DFT results

formula  space group  case  functional  remark  result
hafnon (hafnium orthosilicate)  -  pair made of H in an interstitial position and Hf-site Ti, most favourable atomic arrangement for each defect charge  r2SCAN  not checked against measurements  Ω<sub>rel</sub> for q = +1 with E<sub>F</sub> at the valence-band maximum -3.8 Å^3; relaxation volume (charge state +1, electron reservoir at the CBM) 0.2 Å^3; ∂E^f/∂ε<sub>biax</sub>, (001) plane, tensile ε > 0, q = +1, E<sub>F</sub> = VBM 81 meV/%; rate of change of the formation energy with uniaxial-stress tensile strain along [100], q = +1, Fermi energy at the valence band edge, lowest value over orientations -3 meV/%; maximum strain derivative of the defect formation energy over orientations, uniaxial tension along [100], charge state +1, Fermi level at the VBM 80 meV/%
zinc-blende cadmium(II) telluride  F-43m, cubic  Cd-site Ge, most favourable atomic arrangement for each defect charge  DD-r²SCAN  not checked against measurements  relaxation volume in charge state 0 7.1 Å^3; rate of change of formation energy with (001) in-plane biaxial tensile strain at charge 0 -12 meV/%; dE_f/dε (uniaxial stress ∥ [110], tensile ε > 0, q = 0) -6 meV/%
alpha-aluminium oxide  -  pair made of O-site N and Al-site Ca, most favourable atomic arrangement for each defect charge  r2SCAN  the pair may not be bound; not checked against measurements  Ω<sub>rel</sub> for q = -2 with E<sub>F</sub> at the valence-band maximum 16.9 Å^3; relaxation volume (charge state -2, electron reservoir at the CBM) 1.0 Å^3; ∂E^f/∂ε<sub>biax</sub>, (001) plane, tensile ε > 0, q = -2, E<sub>F</sub> = VBM -677 meV/%; rate of change of the formation energy with uniaxial-stress tensile strain along [100], q = -2, Fermi energy at the valence band edge, lowest value over orientations -242 meV/%; maximum strain derivative of the defect formation energy over orientations, uniaxial tension along [100], charge state -2, Fermi level at the VBM -235 meV/%
diamond (carbon)  -  pair made of the C self-interstitial and substitutional As, most favourable atomic arrangement for each defect charge  HSE06  the spin is unsure  Ω<sub>rel</sub> for q = +1 with E<sub>F</sub> at the valence-band maximum 21.0 Å^3; relaxation volume (charge state +1, electron reservoir at the CBM) 21.8 Å^3; min. slope of formation energy vs. (001) biaxial tensile strain across orientational variants of the defect, q = +1, E<sub>F</sub> = VBM -1274 meV/%; upper bound over defect orientations of the formation energy change per unit tensile biaxial strain in the (001) plane, charge +1, Fermi level at VBM -704 meV/%; rate of change of the formation energy with uniaxial-stress tensile strain along [110], q = +1, Fermi energy at the valence band edge, lowest value over orientations -677 meV/%; maximum strain derivative of the defect formation energy over orientations, uniaxial tension along [110], charge state +1, Fermi level at the VBM -326 meV/%
cubic yttrium(III) oxide  -  S in an interstitial position, lowest-energy structure on the migration pathway  r2SCAN  not checked against measurements  Ω<sub>rel</sub> for q = +2 with E<sub>F</sub> at the valence-band maximum 15.6 Å^3; relaxation volume (charge state +2, electron reservoir at the CBM) 24.3 Å^3
β-Ga2O3  C2/m  Ti on Ga's site next to a vacancy of Ga, in its lowest form at each charge  DD-r²SCAN  the spin is unsure; not checked against measurements  Ω<sub>rel</sub> for q = +1 with E<sub>F</sub> at the valence-band maximum 0.2 Å^3; relaxation volume (charge state +1, electron reservoir at the CBM) 7.4 Å^3
wurtzite aluminium nitride  -  pair made of Al-site Zr and Al-site Ca, most favourable atomic arrangement for each defect charge  r2SCAN  not checked against measurements  relaxation volume in charge state 0 20.6 Å^3; rate of change of formation energy with (001) in-plane biaxial tensile strain at charge 0 -518 meV/%; dE_f/dε (uniaxial stress ∥ [100], tensile ε > 0, q = 0) -185 meV/%
cubic Sc2O3  Ia-3  Mg on Sc's site next to a vacancy of Sc, in its lowest form at each charge  HSE06  not checked against measurements  Ω<sub>rel</sub> for q = -1 with E<sub>F</sub> at the valence-band maximum 2.5 Å^3; relaxation volume (charge state -1, electron reservoir at the CBM) 1.2 Å^3
zinc-blende ZnSe  F-43m  vacancy of Se, in its lowest form at each charge  DD-r²SCAN  not checked against measurements  relaxation volume in charge state 0 -24.1 Å^3; rate of change of formation energy with (001) in-plane biaxial tensile strain at charge 0 83 meV/%; strain sensitivity of the defect formation energy under [110] uniaxial tensile stress, signed minimum over orientations (q = 0) 16 meV/%; strain sensitivity of the defect formation energy under [110] uniaxial tensile stress, signed maximum over orientations (q = 0) 68 meV/%
wurtzite zinc(II) oxide  -  pair made of Zn-site Li and Zn-site Li, most favourable atomic arrangement for each defect charge  HSE06  not checked against measurements  Ω<sub>rel</sub> for q = -1 with E<sub>F</sub> at the valence-band maximum -3.0 Å^3; relaxation volume (charge state -1, electron reservoir at the CBM) -5.6 Å^3; ∂E^f/∂ε<sub>biax</sub>, (001) plane, tensile ε > 0, q = -1, E<sub>F</sub> = VBM 37 meV/%; rate of change of the formation energy with uniaxial-stress tensile strain along [100], q = -1, Fermi energy at the valence band edge, lowest value over orientations 9 meV/%; maximum strain derivative of the defect formation energy over orientations, uniaxial tension along [100], charge state -1, Fermi level at the VBM 13 meV/%
zinc-blende aluminium arsenide  F-43m, cubic  pair made of H in an interstitial position and As-site Te, most favourable atomic arrangement for each defect charge  DD-r²SCAN  not checked against measurements  relaxation volume in charge state 0 12.3 Å^3; rate of change of formation energy with (001) in-plane biaxial tensile strain at charge 0 -63 meV/%; dE_f/dε (uniaxial stress ∥ [110], tensile ε > 0, q = 0) -31 meV/%
4H-carborundum  P6<sub>3</sub>mc, hexagonal  pair made of O in an interstitial position and Si-site Ga, most favourable atomic arrangement for each defect charge  HSE06  not checked against measurements  Ω<sub>rel</sub> for q = +1 with E<sub>F</sub> at the valence-band maximum 14.1 Å^3; relaxation volume (charge state +1, electron reservoir at the CBM) 14.5 Å^3; ∂E^f/∂ε<sub>biax</sub>, (001) plane, tensile ε > 0, q = +1, E<sub>F</sub> = VBM -322 meV/%; rate of change of the formation energy with uniaxial-stress tensile strain along [100], q = +1, Fermi energy at the valence band edge, lowest value over orientations -142 meV/%; maximum strain derivative of the defect formation energy over orientations, uniaxial tension along [100], charge state +1, Fermi level at the VBM -98 meV/%